Calculated properties

- Y4AsSe3 (space group Cmmm), I-on-Se substitution (I_{Se}) (site 1 of 2), on 1 of 12 sublattice sites: DFT-HSE06 density of states within about 0.4 eV of the Fermi level 0.366 states/eV per atom
- titanium tantalum niobium carbide Ti3TaNb3C7 (space group R3m), N-on-C substitution (N_{C}) (site 5 of 7), x_N = 14.3%: TM density of states within about 0.4 eV of the Fermi level 0.326 states/eV per atom